Formula  System  Method  Remark  Theoretical Eg (counting any defect levels) [eV]
layered hexagonal (held flat) GaN with La on 16.7% of the cation sites  stress-free, one quasi-random Ga40La8N48 cell  HSE06 on r2SCAN+rVV10 geometries  this method missed its lab check  2.3
nonpolar orthorhombic Pbcn polymorph of Hf0.5Zr0.5O2 at cation fractions of 3.12% In and 3.12% Ta  zero pressure, one Hf15Zr15InTaO64 SQS  DFT-PBEsol  not checked against measurements  4.2